First-principles data

| Formula | Method | Remark | Binding energy to the surface (negative if bound) [eV] | Formation energy, ΔE<sub>form</sub>, using solid Mo, HCl gas and H<sub>2</sub> gas as references [eV] |
|---|---|---|---|---|
| MoCl<sub>5</sub>/Mo(111) | rev-vdW-DF2 | this method missed its lab check; some starts fell apart, so it may be short-lived | -6.95 | -7.62 |